{"formula": "FeNbO4", "sg": "Cmmm", "xc": "GGA-PBE", "remark": "not the ground state; doubtful", "average DOS within approximately ±0.2 eV of the Fermi level [states/eV per atom]": 0.238, "spin polarization near EF [%]": -27.93}
{"formula": "chalcopyrite CuGaSe2", "sg": "I-42d", "case": "+1.5% biaxial strain in the (001) plane, other dimensions held", "lab value": "unstrained CuGaSe2 (chalcopyrite, I-42d): highest zone-centre phonon = 273 cm⁻¹ (single crystal, E mode, Raman)", "xc": "MACE-MPA-0+D3(BJ) (machine-learned potential)", "remark": "without LO-TO splitting", "ω_max(Γ) [1/cm]": 227}